Computed values

crystal	symmetry	system	theory	remark	defect formation energy [eV]
cesium mercury indium telluride CsHg2InTe4	I222	neutral Cs vacancy, 32-atom cell, μi = μi(pure element)	HSE06	doubtful: it includes the strain energy of another functional's geometry	4.10
RhTaO4	P2/c	neutral Cu interstitial, 48-atom cell, from the pure elements	PBEsol	-	3.31
Mg5Zn intermetallic	R32	neutral antisite Mg on the Zn sublattice, 48-atom cell, Zn-rich growth conditions	HSE06	doubtful: it includes the strain energy of another functional's geometry	0.10
Y3PdNiCuAl3	P3	neutral Y vacancy, 27-atom cell, from the pure elements	PET-OMat-S (machine-learned potential)	-	3.12
Cd7S3SeTe3	R3m	neutral Te vacancy (site 3 of 3), 42-atom cell, from the pure elements	PBEsol	-	2.04
AlInNi2Pd2Ti2	P-4m2	neutral antisite Ni on the In sublattice, 32-atom cell, μi = μi(pure element)	r²SCAN	-	0.81
rubidium cobalt nickel sulfide Rb2Co2NiS4	Fmmm	neutral antisite Ni on the Co sublattice, 36-atom cell, μi = μi(pure element)	r²SCAN	-	-0.21
In2SSeTe	-	neutral antisite Se on the Te sublattice in a sheet, 35-atom cell, μi = μi(pure element)	r2SCAN+rVV10+SOC	doubtful: it includes the strain energy of another functional's geometry	-0.69